Computed values

r2SCAN+rVV10 predicts that the lanthanum manganese silicide LaMnSi2 [Cmcm] has a density of states within about 0.2 eV of the Fermi level of 0.291 states/eV per atom, a spin polarisation near the Fermi level of -7.84 % and a largest spin moment on one atom of 2.134 μB. When it is measured, the ordered moment is 2.07 μB (TbFeSi2 type, for Mn, neutron diffraction).

optB86b-vdW predicts that the (11-20) β-nickel sulphide surface (18.8 Å thick film) has a density of states within about 0.2 eV of the Fermi level of 0.442 states/eV per atom.

DFT-PBEsol predicts that Si3GeSn2 [P3m1] has a density of states within about 0.2 eV of the Fermi level of 0.234 states/eV per atom.

DFT-PBE gives a (100)-oriented surface of lanthanum iridium germanide LaIrGe3 [I4mm] (8.9 Å thick film) a density of states within about 0.2 eV of the Fermi level of 0.447 states/eV per atom.

DFT-PBE gives a (11-20)-cut slab of In2PSb (with a thickness of about 8 Å, orientation given in the ordered crystal's own axes) a density of states within about 0.2 eV of the Fermi level of 0.390 states/eV per atom.

DFT-PBE predicts that a (100)-oriented surface of zirconium titanium nitride Zr3Ti2N5 [C2/m] (7.1 Å thick film) has a density of states within about 0.2 eV of the Fermi level of 0.491 states/eV per atom.

DFT-PBE gives the (111) L12 Fe3Pt surface [Pm-3m] (6.5 Å thick film) a density of states within about 0.2 eV of the Fermi level of 1.295 states/eV per atom, a spin polarisation near the Fermi level of -75.17 % and a largest spin moment on one atom of 2.863 μB.

DFT-PBE predicts that the (100) surface of GaSb [I-4m2] (8.2 Å film) has a density of states within about 0.2 eV of the Fermi level of 0.426 states/eV per atom.

DFT-PBEsol gives a (010)-oriented surface of zirconium titanium silicide ZrTiSi2 [Pmc21] (5.1 Å thick film) a density of states within about 0.2 eV of the Fermi level of 1.181 states/eV per atom.

DFT-PBEsol predicts that the (010) Hf2V2CN3 surface [C2/m] (6.1 Å thick film) has a density of states within about 0.2 eV of the Fermi level of 0.587 states/eV per atom.

RPBE predicts that the (010) surface of Fe2Co [Fmmm] (9.9 Å film) has a density of states within about 0.2 eV of the Fermi level of 0.719 states/eV per atom, a spin polarisation near the Fermi level of -51.71 % and a largest spin moment on one atom of 2.738 μB.

PBE+D3(BJ) gives a two-dimensional crystal of tantalum palladium sulfide Ta2PdS6 [C2/m] (2-layer) a density of states within about 0.2 eV of the Fermi level of 0.146 states/eV per atom.